| crystal | symmetry | case | theory | result |
|---|---|---|---|---|
| YP | Fm-3m | - | GGA-PBE | density of states within about 0.2 eV of the Fermi level 0.103 states/eV per atom |
| NbMoCSi | P3m1 | - | GGA-PBEsol | energy of formation -0.26 eV per atom |
| cubic YCdPb | F-43m, No. 216 | - | PET-OMAD-S (machine-learned potential) | elastic constant C11 39.35 GPa; elastic constant C12 45.03 GPa; elastic constant C44 -0.10 GPa |
| AlB2-type vanadium diboride | P6/mmm, No. 191 | +1.5% [11-20] uniaxial strain | AM05 | density of states within about 0.2 eV of the Fermi level 0.391 states/eV per atom; mean Fermi velocity 5.009 10⁵ m/s; Drude plasma energy (mean over directions) 6.123 eV; resistivity times mean free path, ρλ (mean over directions) 7.157 10⁻¹⁶ Ω m²; energy relative to the unstrained cell 3.395 meV/atom; uniaxial stress, positive in tension 9.600 GPa |